Computed values

Y₃IrNi₂ intermetallic (P4/mmm, No. 123)
functional: MACE-MPA-0 (machine-learned potential)
K0: 92 GPa

ordered AgAlS₀.₅Se₁.₅ (C2, No. 5)
functional: GGA-PBEsol
electron effective mass m*: 0.15 m₀

MoRu₃Cu₂ intermetallic (P4/mmm, No. 123)
functional: mBEEF
DOS near EF (about ±0.2 eV): 1.298 states/eV per atom

ordered VSe₁.₅Te₀.₅ (P6̄m2, No. 187), constrained to the Mo₂Se₃Te lattice
functional: PBEsol+DMFT
largest long-lived d-shell local moment in the paramagnetic state: 0.890 μB
largest instantaneous d-shell moment m_inst: 2.073 μB
mass enhancement m*/m: 1.740